r2SCAN with HSE06 band edges run on β-strontium carbodiimide, yttrium substituting for strontium (YSr), optimal growth conditions for forming the defect finished: formation energy with Fermi level at valence band top (charge +1) = -2.16 eV, formation energy with Fermi level at valence band top (charge -1) = 6.10 eV